First-principles data

a shorted capacitor of polar (Pca21) Hf0.5Zr0.5O2 (001) on Ti-ended TiN(111) and under Pd(111) (8 cation planes thick, ordered alloy, rock-salt TiN and fcc Pd strained to fit the film, abrupt single-domain model, polarization counted from cubic fluorite, polarized away from the top interface, planes counted from the interface that the polarization points away from) was studied in r²SCAN+rVV10 (remark: not checked against measurements; the top electrode is strained by up to 5.4%; the film became distorted at an interface), where its out-of-plane polar offset Δz(cation–anion) at cation plane 2 equals 0.19 angstrom, its out-of-plane polar offset Δz(cation–anion) at cation plane 3 equals 0.21 angstrom, its out-of-plane polar offset Δz(cation–anion) at cation plane 4 equals 0.21 angstrom, its out-of-plane polar offset Δz(cation–anion) at cation plane 5 equals 0.20 angstrom, its out-of-plane polar offset Δz(cation–anion) at cation plane 6 equals 0.21 angstrom and its out-of-plane polar offset Δz(cation–anion) at cation plane 7 equals 0.13 angstrom.